DFT results

[DFT-PBEsol] WMoO2S2 (P-6m2), Sb substituting for Mo, under -1% of biaxial strain in the (0001) plane (on the ordered crystal's own axes), 1 in 4: density of electronic states g(E) within roughly 0.4 eV on either side of the Fermi level = 0.289 states/eV per atom
[DFT-PBEsol] germanium-I, gallium on a lattice site, 1 in 32: density of electronic states g(E) within roughly 0.4 eV on either side of the Fermi level = 0.144 states/eV per atom
[rev-vdW-DF2] ε-tantalum mononitride (P-62m, hexagonal), neutral nitrogen-site vacancy, 36-atom cell: density of electronic states g(E) within roughly 0.4 eV on either side of the Fermi level = 0.186 states/eV per atom
[DFT-PBE] Co4Al3Fe (Im-3m, cubic) (remark: doubtful: the average over energy may be far from the value at the Fermi level itself, and can even change the other way): density of electronic states g(E) within roughly 0.4 eV on either side of the Fermi level = 0.473 states/eV per atom, spin polarisation of the electronic states near the Fermi level = 29.77 %
[DFT-PBE] beta1-NiZn, neutral nickel-on-zinc antisite, under +3% of biaxial strain in the (001) plane, 32-atom cell: density of electronic states g(E) within roughly 0.4 eV on either side of the Fermi level = 0.516 states/eV per atom
[DFT (r2SCAN)] MnFeNi (I4mm): density of electronic states g(E) within roughly 0.4 eV on either side of the Fermi level = 0.649 states/eV per atom, maximum local spin moment = 3.260 μ_B
[DFT-PBEsol] TiNbRu2 (P4/mmm, tetragonal), gold-for-ruthenium substitution, 1 in 16 (remark: doubtful): density of electronic states g(E) within roughly 0.4 eV on either side of the Fermi level = 0.760 states/eV per atom
[DFT-PBEsol] C49 HfSi2 (Cmcm), neutral Hf vacancy, 30-atom cell: density of electronic states g(E) within roughly 0.4 eV on either side of the Fermi level = 0.225 states/eV per atom
[DFT (LDA)] Cu3ZrZn2 (P-3m1, trigonal): density of electronic states g(E) within roughly 0.4 eV on either side of the Fermi level = 0.540 states/eV per atom
[DFT-PBE] TiMo3N4 (P-3m1, trigonal): density of electronic states g(E) within roughly 0.4 eV on either side of the Fermi level = 0.390 states/eV per atom
[DFT-PBEsol] RuCuAl4 (R-3m), Pb substituting for Al (next to 1 Cu and 3 Ru), 1 in 16 (remark: doubtful: the average over energy may be far from the value at the Fermi level itself, and can even change the other way): density of electronic states g(E) within roughly 0.4 eV on either side of the Fermi level = 0.381 states/eV per atom
[revPBE] VNbCN (P3m1, trigonal): density of electronic states g(E) within roughly 0.4 eV on either side of the Fermi level = 0.507 states/eV per atom
[rev-vdW-DF2] LaIrGe3 (I4mm, tetragonal): density of electronic states g(E) within roughly 0.4 eV on either side of the Fermi level = 0.317 states/eV per atom
[DFT (r2SCAN)] TiMoSi4 (P2/c, monoclinic): density of electronic states g(E) within roughly 0.4 eV on either side of the Fermi level = 0.371 states/eV per atom
[DFT-PBEsol] BaSrCa8 (P4/m, tetragonal) (remark: doubtful: the average over energy may be far from the value at the Fermi level itself, and can even change the other way): density of electronic states g(E) within roughly 0.4 eV on either side of the Fermi level = 1.271 states/eV per atom
[r²SCAN+SOC] Sn2PbSi (P21/m): density of electronic states g(E) within roughly 0.4 eV on either side of the Fermi level = 0.105 states/eV per atom